We ran HISS on a •Si≡Si_3 centre near the interface of Si(001)/SiO$_2$/La:HfO$_2$ (0.7 Å into the Si from interface 1, the upper (001) face of Si against SiO2) (remark: one site in one model; the same calculation in HSE06 failed its lab check) and found that its trap energy E$_T$ − E$_V$ for the +1/0 transition, referenced to the Si valence band is 0.13 eV and its trap energy E$_T$ − E$_V$ for the 0/-1 transition, referenced to the Si valence band is 1.22 eV.